Formula  Space group  System  Theory  Remark  Result
monoclinic HfO2  P21/c  P on Hf's site, net spin 0 μB at charge +1 and 1 μB at charge 0, in a metastable form at charge +1  DD-r²SCAN  one charge is never the lowest (negative U); such values missed their lab check  vertical absorption energy for exciting an electron from the defect at charge 0 to the conduction band 5.86 eV
alpha-Al2O3  -  Sb_Al defect, net magnetization 1 μB (q = -1), 0 μB (q = -2)  DFT-r2SCAN  such energies were too low in their lab check  vertical absorption energy for exciting an electron from the defect at charge -2 to the conduction band 2.43 eV; photon energy of vertical emission on hole capture at charge -2, if radiative 4.72 eV
β-Si3N4  P63/m  C on Si's site next to interstitial H, net spin 0 μB at charge -1 and 1 μB at charge -2  HISS  it has rearranged away from the named sites; one charge is never the lowest (negative U); such values missed their lab check  vertical absorption energy for exciting an electron from the defect at charge -2 to the conduction band 3.47 eV; photon energy of vertical emission on hole capture at charge -2, if radiative 3.16 eV
hexagonal La2O3  P-3m1  Mn on La's site, net spin 4 μB at charge 0 and 5 μB at charge -1  DFT-r2SCAN  such energies were too low in their lab check  vertical absorption energy for exciting an electron from the defect at charge -1 to the conduction band 3.89 eV